Computed values

## hydroxylated monoclinic HfO2(-111) slab carrying 2.3 terminal OH groups, 2.3 bridging OH groups and 2.3 H2O molecules per square nanometer of surface, surface O atom (bonded to H and Hf, and to Zr of the adsorbate; accepting an H bond from O, donating an H bond to O; 0.2 Å below the adsorbate-free surface's top heavy atom) beside reacted Zr(NMe2)4 (turned into C8H26N4Zr (with H2 from the slab, on O)), θ = 0.76 nm⁻²
HSE06 ΔSCF on r²SCAN+rVV10 geometries results
remark: its lab check passed, but had no case like this; other products may be lower
O 1s core-level binding energy (CLBE, from the surface's pre-adsorption vacuum level, aligned to one measured peak): 536.35 eV
oxygen 1s core-electron binding energy shift (ΔCEBE) from the same level in the substrate: 1.62 eV